compound & case & functional & shortest Au-Mo distance from the solute [Å] & Bader charge of the Au solute [e] & Voronoi volume of the Au solute [Å³] \\
\hline
Au at the Σ11 (332)[1-10] symmetric tilt grain boundary in bcc Mo & most stable site, solute coverage of 1 atom per 0.93 nm² & DFT (r2SCAN) & 2.60 & -1.29 & 16.2 \\